{"compound": "FePd2Cu", "space_group": "I4/mmm", "system": "spins 90° spiral", "method": "WC", "maximum local spin moment [μ_B]": 3.169, "energy referenced to the calculation started from parallel spins [meV per Fe atom]": 87.96}
{"compound": "C8H4N2S2", "space_group": "P21/c", "system": "at 4 GPa", "method": "r2SCAN+D3(BJ)", "softest optical mode frequency at q = 0 (negative if unstable) [1/cm]": 50.07}